DFT results

At the r2SCAN level, triclinic BeF₃₀Mg₄Si₅ (space group P1) shows a G of 46 GPa and an E-modulus of 99 GPa.
According to r2SCAN, scheelite-type GeO₄Zr has a G of 98 GPa and an E-modulus of 257 GPa.
According to r2SCAN+rVV10, Mg2Al2Se5 (space group P-3m1) has a G of 22 GPa and an E-modulus of 57 GPa.
At the r2SCAN+U level, Fe7V3O16 (space group P1) shows a G of 66 GPa and an E-modulus of 174 GPa.